Crystal; System; Theory; Remark; Result
a-SiO2 surface at a coverage of 4.1 OH/nm²; "band of the O-H stretch of hydrogen-bonded OH bonded to Si (the 3rd highest in wavenumber of 3 such; one mode per cell) at the reacting site after the step O-H* + Hf(NEtMe)4 → O-Hf(NEtMe)3* + HNEtMe, 1.5 nm² cell"; r²SCAN+rVV10; "one small patch, and a learned potential made the glass; the product may have lower forms"; "mean length of the stretching bonds 1.032 Å; Cartesian force constant between the bond's two atoms (along the bond) 22.6 eV/Å²; hydrogen-bond length from H to N 1.63 Å"
intermediate in the gas-phase ligand metathesis MoOCl3 + AlI3 → MoOCl2I + AlClI2; doublet, with both the old and the new bonds; ωB97X-D3(BJ); -; "Mo-Cl distance (bond that the reaction breaks) 2.47 Å; Mo-Cl Mayer bond order (bond that the reaction breaks) 0.61; Al-I distance (bond that the reaction breaks) 2.59 Å; Al-I Mayer bond order (bond that the reaction breaks) 0.67; Mo-I distance (bond that the reaction forms) 2.73 Å; Mo-I Mayer bond order (bond that the reaction forms) 0.80"